Computed values

At the mBEEF level, the (112̄0) face of InAlPSb [P3m1] (slab thickness = 8.5 Å) shows an ionization energy of 5.32 eV.

According to r2SCAN, Rb substituting for K in KFeO2 [I-42d] (1 in 8) has a net spin moment of the cell of 0.000 μB and a largest spin moment on one atom of 3.642 μB.